Simulation summary

## Cu$_3$GeS$_4$ (Pmn2$_1$)
r²SCAN results
unscreened plasma energy of free electrons: 2.32 eV
least unscreened plasma energy over polarisations: 2.06 eV
lowest plasmon: 1.20 eV
width of clear window above plasmon: 0.94 eV
sunlight absorbed by an opaque piece: 71 %
daylight through a 10 nm film: 74 %